the gas-phase silylation NiCl2 + SiH2Cl2 → Ni(SiHCl2)Cl + HCl was studied in transition-state theory with Eckart tunneling on PBE0-D3(BJ)//ωB97X-D3(BJ) (ωB97X-V for some structures) (remark: not checked against measurements; needs a change of spin, so may be far slower; another path, which needs no crossing of spins, may set the rate), where its log10 of the high-pressure-limit rate constant (cm³ molecule⁻¹ s⁻¹) for the singlet pathway at 100 °C equals -23.5, its log10 of the high-pressure-limit rate constant (cm³ molecule⁻¹ s⁻¹) for the singlet pathway at 200 °C equals -21.1, its log10 of the high-pressure-limit rate constant (cm³ molecule⁻¹ s⁻¹) for the singlet pathway at 300 °C equals -19.7 and its log10 of the high-pressure-limit rate constant (cm³ molecule⁻¹ s⁻¹) for the singlet pathway at 400 °C equals -18.7.
the ligand-exchange channel leading from SiH(CH$_3$)$_2$(N(CH$_3$)$_2$) + SiH$_4$ to SiH$_2$(CH$_3$)(N(CH$_3$)$_2$) + SiH$_3$CH$_3$ in the gas phase was studied in transition-state theory with Eckart tunneling on PBE0-D3(BJ)//ωB97X-D3(BJ) (remark: not checked against measurements), where its log₁₀ of the second-order rate constant (cm³ molecule⁻¹ s⁻¹) in the infinite-pressure limit at 100 °C equals -48.7, its log₁₀ of the second-order rate constant (cm³ molecule⁻¹ s⁻¹) in the infinite-pressure limit at 200 °C equals -41.5, its log₁₀ of the second-order rate constant (cm³ molecule⁻¹ s⁻¹) in the infinite-pressure limit at 300 °C equals -36.8 and its log₁₀ of the second-order rate constant (cm³ molecule⁻¹ s⁻¹) in the infinite-pressure limit at 400 °C equals -33.4.